Computed values

With r2SCAN meta-GGA, we obtain for Y2In in P63/mmc an elastic shear modulus of 30 GPa and a Young's modulus (Y) of 76 GPa.

With HSE06 hybrid DFT, we obtain for Ga2MoO6 in No. 60 a theoretical energy band gap of 3.12 eV.

With r2SCAN meta-GGA, we obtain for CHf2S MAX phase in No. 194 a net magnetic moment μ of 0.00 Bohr magnetons per atom.

Calculations on O7Pb3Ti2 in No. 36 with r2SCAN+rVV10 (remark: with spin-orbit coupling) yield an energy relative to competing phases of 44 meV per atom.